DFT results

anatase TiO2 co-doped with 1 Ga and 1 V on Ti sites per 16 formula units, lowest arrangement found, stress-free, space group P1, the ideal anatase cell's axes a ≤ b, single domain at 0 K and fixed strain; r2SCAN+rVV10 with PBEsol's Born charges and ε∞ (remark: this method missed its lab check; the cell is polar, so this may be a frozen ferroelectric's response); dielectric constant along a between fields of ±1 MV/cm 54.9; electric-field-induced polarisation at 1 MV/cm along the stiffer of the ±a directions 4.46 μC/cm2; stored energy density at 1 MV/cm along a (stiffer field polarity) 2.21 J/cm³; polarization change ΔP along a under 1 MV/cm applied in the dielectrically softer sense 5.09 μC/cm2; dielectric energy density under 1 MV/cm applied in the more polarizable sense along a 2.68 J/cm³